Calculated properties

crystal; space group; system; theory; remark; result
AsGePZn; I2₁2₁2₁; free holes; r²SCAN with spin–orbit coupling; The undoped crystal's own electrons and holes change the coefficient by 10 μV/K or more up to 10¹⁸ per cm³ at 900 K, and the second set's often at heavier doping and lower temperature too. Those values hang on the gap, and on giving electrons and holes the same relaxation time. r2SCAN usually makes a gap too narrow. HSE06 gives these bands a gap of 1.60 eV; "Seebeck coefficient S at T = 600 K and doping concentration 1e+18 cm⁻³ 576 uV/K; Seebeck coefficient S at T = 600 K and doping concentration 1e+19 cm⁻³ 381 uV/K; Seebeck coefficient S at T = 600 K and doping concentration 1e+20 cm⁻³ 204 uV/K; Seebeck coefficient S at T = 600 K and doping concentration 1e+21 cm⁻³ 79 uV/K"
Rh6Sn5B2; P-62m; electrons; r²SCAN with spin–orbit coupling; The undoped crystal's own electrons and holes change the coefficient by 10 μV/K or more up to 10²¹ per cm³ at 300 K, up to 10²¹ at 600 K and up to 10²¹ at 900 K, and the second set's often at heavier doping and lower temperature too. Those values, of which some even have their sign reversed, hang on the overlap, and on giving electrons and holes the same relaxation time. r2SCAN can close a real gap. HSE06 gives these bands no gap; "Seebeck coefficient S at T = 900 K and doping concentration 1e+18 cm⁻³ 1 uV/K; Seebeck coefficient S at T = 900 K and doping concentration 1e+19 cm⁻³ 1 uV/K; Seebeck coefficient S at T = 900 K and doping concentration 1e+20 cm⁻³ 0 uV/K; Seebeck coefficient S at T = 900 K and doping concentration 1e+21 cm⁻³ -4 uV/K"
CsSe₃Sn; P-1; -; r²SCAN+rVV10; -; formation energy -0.8 eV per atom
Tl2HgGeTe4; I-42m; electrons; r²SCAN with spin–orbit coupling; The undoped crystal's own electrons and holes change the coefficient by 10 μV/K or more up to 10¹⁸ per cm³ at 300 K, up to 10¹⁹ at 600 K and up to 10²⁰ at 900 K, and the second set's often at heavier doping and lower temperature too. Those values hang on the gap, and on giving electrons and holes the same relaxation time. r2SCAN usually makes a gap too narrow. HSE06 gives these bands a gap of 0.32 eV; "Seebeck coefficient S at T = 600 K and doping concentration 1e+18 cm⁻³ -144 uV/K; Seebeck coefficient S at T = 600 K and doping concentration 1e+19 cm⁻³ -184 uV/K; Seebeck coefficient S at T = 600 K and doping concentration 1e+20 cm⁻³ -125 uV/K; Seebeck coefficient S at T = 600 K and doping concentration 1e+21 cm⁻³ -59 uV/K"
CoMn₄O₈; C2/m; -; r²SCAN+U; -; "root-mean-square displacement of Co along one axis at 298 K 0.060 Å; root-mean-square displacement of Mn along one axis at 298 K 0.071 Å; root-mean-square displacement of O along one axis at 298 K 0.074 Å"
IrO₆Sr₃; P1; -; r2SCAN meta-GGA; -; "Ps 8.0 μC/cm2; barrier height for polarisation switching, upper bound 13.1 meV per atom; upper limit on the depth of the polar energy well 2.1 meV per atom; ideal polarisation reversal field (upper limit) 85.9 MV/cm; E_nonpolar − E_polar 2.1 meV per atom"
BaTe₂; Pnma; free holes; HSE06 with spin–orbit coupling; -; "(PF/τ)_max (300 K) 12 ×10¹⁰ W/(m K² s); (PF/τ)_max (600 K) 22 ×10¹⁰ W/(m K² s); (PF/τ)_max (900 K) 27 ×10¹⁰ W/(m K² s)"
F₆InMo; R-3; -; r²SCAN+U; -; calculated band gap Eg 3.4 eV
GeN₂OSi; P2₁; -; r2SCAN meta-GGA; -; "stiffness matrix element C11 218 GPa; stiffness matrix element C12 38.6 GPa; stiffness matrix element C13 66.8 GPa; stiffness matrix element C22 292 GPa; stiffness matrix element C23 21.0 GPa; stiffness matrix element C33 183 GPa"
TiS2; P63mc; -; HSE06 with spin–orbit coupling; -; "equilibrium electron-hole pair density of the undoped crystal at 600 K 2.2e+17 per cm³; equilibrium electron-hole pair density of the undoped crystal at 900 K 3.9e+18 per cm³"
Ag2CdGeS4; Pmn21; -; r2SCAN meta-GGA; -; "Ag-projected mean phonon frequency 68 cm^-1; Cd-projected mean phonon frequency 92 cm^-1; Ge-projected mean phonon frequency 206 cm^-1; S-projected mean phonon frequency 252 cm^-1"
GeN₄Sr₄; C2/c; -; r2SCAN meta-GGA; -; "frequency of the highest phonon mode 655 cm^-1; maximum longitudinal phonon frequency at the Gamma point 655 cm^-1; DOS-weighted average phonon frequency ωav 265 cm^-1; Debye temperature from the mean phonon frequency 509 K; largest gap in the vibrational density of states (VDOS) 55 cm^-1; ZPVE 49.4 meV per atom"